Calculated properties

1. the gas-phase reaction TiF2Cl2 → TiF2Cl + Cl: PBE0-D3(BJ) bond-breaking enthalpy at 298 K 380.9 kJ mol⁻¹, molar reaction entropy Δ_rS_m at 298 K and 1 bar 142 J/(mol K)
2. gas-phase reaction V(iBu)4 → V(iBu)3 + iBu: ωB97M(2)//PBE0-D3(BJ) bond-breaking enthalpy at 298 K 196.0 kJ mol⁻¹
3. gas-phase reaction BiMe2(SMe) → BiMe2 + SMe: ωB97M-V//PBE0-D3(BJ) (remark: not checked against measurements) bond-breaking enthalpy at 298 K 220.1 kJ mol⁻¹, ΔrG (298 K, 1 bar) 172 kJ mol⁻¹, ΔrG (500 K, 1 bar) 138 kJ mol⁻¹, ΔrG (700 K, 1 bar) 104 kJ mol⁻¹
4. gas-phase reaction PtCpMe3 → PtCpMe2 + Me: ωB97M-V//PBE0-D3(BJ) (remark: not checked against measurements) bond-breaking enthalpy at 298 K 215.8 kJ mol⁻¹, ΔrG (298 K, 1 bar) 166 kJ mol⁻¹, ΔrG (500 K, 1 bar) 132 kJ mol⁻¹, ΔrG (700 K, 1 bar) 98 kJ mol⁻¹
5. the gas-phase reaction Pd(PF3)4 → Pd(PF3)3 + PF3: PBE0-D3(BJ) (remark: not checked against measurements) bond-breaking enthalpy at 298 K 87.6 kJ mol⁻¹, molar reaction entropy Δ_rS_m at 298 K and 1 bar 214 J/(mol K)
6. gas-phase reaction SiMe3(Me-amd) → SiMe2(Me-amd) + Me, Me-amd: N,N'-dimethylacetamidinato: ωB97M(2)//PBE0-D3(BJ) bond-breaking enthalpy at 298 K 356.5 kJ mol⁻¹
7. gas-phase reaction Sc(dmp)3 → Sc(dmp)2 + dmp, dmp: 3-dimethylaminopropyl: r²SCAN-D4//PBE0-D3(BJ) (remark: not checked against measurements; the functionals disagree widely) bond-breaking enthalpy at 298 K 286.9 kJ mol⁻¹
8. gas-phase reaction AlMe2Cl(py) → AlMe2Cl + pyridine, py: pyridine: r²SCAN-D4//PBE0-D3(BJ) (remark: this method missed its lab check) bond-breaking enthalpy at 298 K 128.3 kJ mol⁻¹